DFT results

compound & case & method & remark & ¹⁷O isotropic hyperfine coupling constant [MHz] & b(¹⁷O) in A∥ = a + 2b [MHz] \\
\hline
alpha-quartz SiO$_{2}$ & Ge$_{Si}$-Al$_{Si}$ associate, charge 0, spin 1/2, about C1 symmetry, nucleus: O with 1 Si at 1.60 Å and 1 Al at 1.71 Å, 2.63 Å from the atom with the most spin & r2SCAN on HSE06 geometries & HSE06, which gave the structure, may spread the hole too far; in a test radical the isotropic part was over 25% off the all-electron value & -25.9 & -29.8 \\